Calculated properties

* Ni₃InSn₅ (P6/mmm): r²SCAN density of states within about 0.4 eV of the Fermi level 0.565 states/eV per atom
* Ba₂RhIr₃Sn₄ (P4̄m2): MS-PBEl density of states within about 0.4 eV of the Fermi level 0.633 states/eV per atom